First-principles data

| Compound | Case | Functional | Remark | Result |
|---|---|---|---|---|
| clean Ru(0001) | iodoethane adsorbed, 1.01 nm² cell | optB88-vdW//r2SCAN+rVV10 | not checked against measurements | adsorption energy of the intact molecule, negative when bound -1.37 eV |
| α-alumina | Cu substitutional on Al, neutral, 2 unpaired electrons, averaged over directions | r2SCAN + T-matrix and Boltzmann transport | this method missed its lab check; leaves out scattering by the defect's spin or reorientation | n_defect for a 10% reduction in κ_L at 300 K 7.6e+19 per cm³ |
| Mo(110) surface with a 1/2 ML (2×1) oxygen overlayer in threefold sites | surface Mo atom (bonded to O and 10 Mo, and to O of the adsorbate; 1.1 Å below the adsorbate-free surface's top heavy atom) beside intact adsorbed iPrOH, coverage 0.89 per nm² | r2SCAN on r2SCAN+rVV10 geometries | - | Bader charge on Mo in the ground state 0.52 e; Bader charge of Mo with the core hole (hole charge included) 0.08 e |
| a free-standing (111) film of 5 cation layers cut from monoclinic (P21/c) HfO2 | with 1 HF taken up on each face per 49 Å² cell | r2SCAN on r2SCAN+rVV10 geometries | not checked against measurements | γ_surf (mean of both faces, relative to the crystal and free HF at 0 K) 0.72 J m-2; excess energy over the bulk monoclinic (P21/c) polymorph and free HF molecules at 0 K 220.0 meV per cation; mean HF uptake energy per molecule, relative to the adsorbate-free film (negative if downhill) -2.311 eV |
| gaseous AlMeEt | name: ethyl(methyl)aluminium | r2SCAN-D4//ωB97X-D3(BJ) | not checked against measurements | first vertical ionization energy 6.98 eV; EA_vert 0.49 eV; adiabatic electron affinity EA_ad 0.78 eV; vertical detachment energy (VDE) of the anion 0.99 eV |
| free pair of neutral cesium and gold atoms | lowest electronic state found, spin-unrestricted | scalar-relativistic r2SCAN | - | ⟨S**2⟩ at r = 1.5 Å 0.00; ⟨S**2⟩ at r = 1.6 Å 0.00; ⟨S**2⟩ at r = 1.8 Å 0.00; ⟨S**2⟩ at r = 2 Å 0.00; ⟨S**2⟩ at r = 2.2 Å 0.00; ⟨S**2⟩ at r = 2.4 Å 0.00 |
| the reaction SiH2N(CH3)2* → N(CH3)2* + SiH2* on Co/Si-terminated CoSi(100) | - | r2SCAN+rVV10//rev-vdW-DF2 | the same calculation in rev-vdW-DF2 missed its lab check; the slab's lower magnetic state isn't used; further bonds break past the saddle | forward activation barrier from the adsorbed reactant 1.46 eV |
| pristine (001) facet of monoclinic-phase WO3 | ordered monolayer of the phosphonic acid C2H7O3P (R-PO(OH)2 → RPO3H* + H*, R = ethyl, H* on a surface anion), 3.69 molecules per nm², 2 per cell | rev-vdW-DF2 | protons moved, so the layer isn't quite the equation's product | ⟨N_bonds⟩ (molecule–surface) 1 per molecule; mean d(O_mol–W_surf) 2.19 Å |
| cyclo-CH2CH2CH2CH2CHCH adsorbed on the N/Ti-terminated TiN(100) surface | - | detailed balance with unit sticking on rev-vdW-DF2 | this method missed its lab check on binding energies | log10(k_des/s⁻¹) at 200 °C 9.9; log10(k_des/s⁻¹) at 300 °C 10.9; log10(k_des/s⁻¹) at 400 °C 11.7 |
| cleavage of the Si–N bond of the silicon nitride cluster model Si(NHSiH3)(OH)2-NHSiH3 by H3PO4 in aqueous solution | 3 further explicit waters, etchant at 1 mol/L, associative path | LC-ωPBE-D3(BJ)/SMD//B3LYP-D4 | this method missed its lab check; ωB97M-V's Si-N barriers are far below those from measured etch rates | Gibbs energy of activation at 25 °C taken as the largest increase from the reactants or any preceding minimum 42.9 kJ/mol; decadic logarithm of the Eyring–Polanyi rate per bond in s⁻¹ at 25 °C with etchant at 1 mol dm⁻³ 5.3 |
| dissociation of adsorbed CCHCHC into adsorbed CCHCC and H on W(110) | - | rev-vdW-DF2 | this method missed its lab check | forward activation barrier from the adsorbed reactant 0.98 eV |
| gas-phase dissociative ionization e⁻ + SbH2(vinyl) → SbH2 + C2H3⁺ + 2 e⁻ | - | CCSD(T)//ωB97X-D3(BJ) | not checked against measurements | 0 K thermochemical threshold energy 11.33 eV |
| a-InGaZnO (In:Ga:Zn = 1:3:6) | Zn atom (bonded to 4 O; 3.87 Å from the defect) at an O vacancy (charge 0; the missing O was bonded to 1 In, 2 Ga and 1 Zn; nearest metals Ga at 1.7 Å, Ga at 1.7 Å, Zn at 1.8 Å, In at 2.7 Å and Ga at 3.2 Å) | LAK on r2SCAN geometries | such values missed their lab check; a learned potential made the glass | ⁶⁷Zn quadrupolar coupling constant C_Q 23.3 MHz |
| amorphous InGaZnO4 of low density (5.24 g/cm³) | H atom (neighbours Zn at 1.74 Å (which has 3 O), In at 1.94 Å (3 O); nearest O at 3.05 and 3.08 Å) at an O vacancy holding one H (charge 0; as H on metal; the missing O was bonded to 2 In and 2 Zn; nearest metals In at 1.8 Å, In at 2.2 Å, Zn at 2.3 Å, Zn at 2.5 Å and Ga at 4.0 Å) | LAK on r2SCAN geometries | not checked against measurements; a learned potential made the glass; this form is never the stable one in HSE06 | Fermi contact term of the ¹H hyperfine interaction 147 MHz; smallest-magnitude eigenvalue of the ¹H hyperfine matrix 144 MHz; ¹H hyperfine coupling tensor principal component (intermediate in magnitude) 146 MHz; ¹H A-tensor principal value (largest by absolute value) 151 MHz |
| Ge(SiH3)(g) + e⁻ → Ge(g) + SiH3⁻(g) | - | ωB97M-V//ωB97X-D3(BJ) | not checked against measurements; an atom's spin-orbit lowering may be too small | 0 K thermochemical threshold energy 0.91 eV |
| single Ru atom on freestanding pristine monolayer HfSe2 in the 1T phase | - | HSE06+rVV10 on r2SCAN+rVV10 geometries | the same calculation in r2SCAN+rVV10 missed its lab check; may not be converged | binding energy at the most stable site, relative to the free atom (positive = bound) 4.09 eV; E_TS − E_free atom for penetration through the sheet -2.16 eV |